Computed values

formula & symmetry & method & bulk modulus [GPa] \\
\hline
ScNb$_{3}$C$_{2}$P$_{2}$ & No. 156 & MACE-MPA-0 (machine-learned potential) & 200 \\
Ba$_{2}$PtNiSe$_{6}$ & No. 225 & GGA-PBEsol & 72 \\